DFT results

rhombohedral PbHg2ZnS4 [R3m, #160] was studied in DFT (r2SCAN), where its hole mass (harmonic mean over directions) equals 0.371 m_e. monoclinic indium disilicate (In2Si2O7) [P21/m, #11] (+1.5% uniaxial strain along [100]) was studied in r²SCAN+D4 (remark: doubtful), where its hole mass (harmonic mean over directions) equals 3.758 m_e.